Computed values

| crystal | symmetry | system | theory | remark | total spin magnetic moment of the cell [μB] | largest single-site spin moment (m_max) [μB] |
|---|---|---|---|---|---|---|
| ordered Si₀.₅Ge₂.₅N₄ | Pm, No. 6 | C_N (site 4 of 8), 1 in 16 | PBEsol | - | 1 | 0.243 |
| ordered Bi₂S₁.₅Te₁.₅ | P1̄, No. 2 | neutral V_Bi (site 1 of 2), 30-atom cell | PBE+D3(BJ) | - | 1 | 0.269 |
| SiO₂ | C2, No. 5 | B_Si (site 1 of 3), 1 in 8 | PBE | - | 1 | 0.308 |
| ordered W₀.₇₅Mo₀.₂₅O₃ | P4mm, No. 99 | N_O (site 5 of 6), 4.17% N | PBE+rVV10L | doubtful: the moment doesn't fit the electron count, so bands are partly filled on this k-mesh | 0.778 | 0.157 |
| YNbO₄ | P2/c, No. 13 | neutral V_Nb, 24-atom cell | r2SCAN | - | 5 | 0.806 |
| ZnMnS₂ | P3m1, No. 156 | Cu_Mn (site 2 of 2), 25% Cu | PBE | - | 14.08 | 4.016 |
| Ga₄Al₂P₃As₃ | P3m1, No. 156 | neutral Al_P (site 3 of 3), 36-atom cell | PBEsol | doubtful: the moment doesn't fit the electron count, so bands are partly filled on this k-mesh | 0.646 | 0.047 |
| α-Si₃N₄ | - | S_N (site 1 of 4), 1 in 16 | PBEsol | doubtful: the moment doesn't fit the electron count, so bands are partly filled on this k-mesh | 0.834 | 0.090 |